* Mn₂TiO₆ in Pnnm: r2SCAN meta-GGA modulus of rigidity 126 GPa, E-modulus 324 GPa
* Mg₂Be₄GaAl₃N₈ in P3̄m1: r2SCAN meta-GGA modulus of rigidity 140 GPa, E-modulus 340 GPa
* Na4Sn2Si3O12 in R-3c: r2SCAN meta-GGA modulus of rigidity 67 GPa, E-modulus 169 GPa
* LaPaO4 in Fd-3m: r2SCAN meta-GGA modulus of rigidity 80 GPa, E-modulus 211 GPa
* Sc4GeP2Se in P4/mmm: r2SCAN meta-GGA modulus of rigidity 59 GPa, E-modulus 147 GPa
* Au₂TlAl₃ in R3̄m: r2SCAN meta-GGA modulus of rigidity 20 GPa, E-modulus 55 GPa
* Sr₂HfTe₄ in Pbam: r2SCAN+rVV10 modulus of rigidity 20 GPa, E-modulus 50 GPa
* NiPd2Te3Se3 in P31m: r2SCAN+rVV10 modulus of rigidity 27 GPa, E-modulus 73 GPa